Crystal	Space group	System	Functional	Remark	Result
monoclinic hafnia	-	complex of indium substituting for hafnium and zirconium substituting for hafnium (In_Hf–Zr_Hf), charge 0, spin 1/2, about C1 symmetry, nucleus: O with 2 Hf at 2.03 to 2.08 Å and 1 In at 2.09 Å, 2.72 Å from the atom with the most spin	r²SCAN on HSE06 geometries	in a test radical the isotropic part was over 25% off the all-electron value	¹⁷O isotropic hyperfine coupling constant -7.33 MHz; A_dip(¹⁷O) (A∥ = A_iso + 2A_dip) -5.85 MHz
alpha-Al2O3	R-3c	Ge on Al's site next to Ge on Al's site, charge -1, spin 1/2, about C1 symmetry, nucleus: O with 3 Al at 1.81 to 1.97 Å and 1 Ge at 1.97 Å, 1.97 Å from the atom with the most spin	HSE06	this charge is never the stable one	¹⁷O isotropic hyperfine coupling constant -112 MHz; A_dip(¹⁷O) (A∥ = A_iso + 2A_dip) -18.2 MHz; CQ(¹⁷O) 2.40 MHz; quadrupolar asymmetry parameter ηQ 0.50; spin density integrated over the atom's Voronoi cell 0.109 electrons; site-projected net spin of s character (PAW sphere) 0.012 electrons
monoclinic ZrO2	P21/c	C on O's site next to Sr on Zr's site, charge -1, spin 1/2, on the O site with 3 Zr at a mean 2.09 Å, about C1 symmetry, nucleus: O with 3 Zr at 2.07 to 2.10 Å, 2.76 Å from the atom with the most spin	HSE06	-	¹⁷O isotropic hyperfine coupling constant -14.4 MHz; A_dip(¹⁷O) (A∥ = A_iso + 2A_dip) -4.50 MHz; spin density integrated over the atom's Voronoi cell 0.030 electrons; site-projected net spin of s character (PAW sphere) 0.002 electrons; net p-electron spin within the atom's projector augmented-wave sphere 0.021 electrons